First-principles data

We ran GGA-PBEsol on an Y-for-Pt substitution (Y$_\text{Pt}$) in L10 CoPt [P4/mmm] (site fraction 1/16) and found that its substitution energy is 0.08 eV.

When a Ga-for-Sn substitution (Ga$_\text{Sn}$) (8-fold site) in hexagonal Hf$_{5}$Sn$_{4}$ [P6$_{3}$/mcm] (site fraction 1/16) is calculated with r²SCAN, the substitution energy is -0.86 eV.

When an Y-for-In substitution (Y$_\text{In}$) in wolframite indium tantalate (site fraction 1/4) is calculated with vdW-DF3-opt1, the substitution energy is -5.43 eV.

We ran PET-OMat-S (machine-learned potential) on a Cu-for-Ni substitution (Cu$_\text{Ni}$) (site 2 of 7) in monoclinic PtNi$_{7}$Ge$_{5}$Si$_{3}$ [Pm] (site fraction 1/14) and found that its substitution energy is 0.96 eV.